Calculated properties

Task: estimate the rev-vdW-DF2 result for the reaction CH3OH* → CH2OH* + H* on Ru(0001) precovered with 1.3 COD per nm² (1.59 nm² cell, cod: 1,5-cyclooctadiene) (remark: this method missed its lab check on clean surfaces' barriers; any barrier to entering the layer is left out).
Answer: energy of the transition state relative to the gas-phase reactant 0.15 eV